{"compound": "TlNiCl3", "space_group": "P63/mmc, hexagonal", "method": "r²SCAN+U", "electron band mass [m_0]": 3.20}
{"compound": "Mg2In2SeS4", "space_group": "P-3m1", "method": "HSE06", "computed min. direct gap [eV]": 1.34, "computed electronic band gap Eg with SOC included [eV]": 1.20, "computed Eg^dir (with SOC) [eV]": 1.20}